Computed values

Task: estimate the HSE06 result for near-interfacial O_i defect in an a-HfO₂/a-InGa₃Zn₂O₈ stack (6.3 Å into the amorphous InGa3Zn2O8 from interface 1, bonded to 1 Ga + 1 O at charge +1, bonded to 1 Ga + 1 In + 2 Zn at charge -2) (remark: one site in one model; shallow levels aren't counted).
Answer: lowest-formation-energy charge state with the Fermi level at the valence band edge of amorphous InGa₃Zn₂O₈ 1 e and stable charge state with the Fermi level at the conduction band minimum of a-InGa₃Zn₂O₈ -2 e

Q: What does TASK give for zinc on the aluminum site near the interface of a-Al₂O₃ on a-InGa₃Zn₂O₈ (within a-Al₂O₃, 1.3 Å beyond interface 2, first shell of 4 O) (remark: one site in one model; shallow levels aren't counted; a charge may be bound only by the small cell)?
A: The lowest-formation-energy charge state with the Fermi level at the valence band edge of amorphous InGa₃Zn₂O₈ is 0.00 e and the stable charge state with the Fermi level at the conduction band minimum of a-InGa₃Zn₂O₈ is -1 e.